BaAu₂SiS₃Se (C2), C2 ordered phase, 40% dissimilar pairs / PBE0 / calculated band gap: 2.40 eV
In₈AsP₃Sb₄ (C2) / PBE0-1/3 / calculated band gap: 1.70 eV
MoSi2-type Cr₂Al, P = 2 GPa / r2SCAN meta-GGA / calculated band gap: 0.00 eV
Au₇In₂Ga₂ (C2/m), P = 15 GPa / SOGGA / calculated band gap: 0.00 eV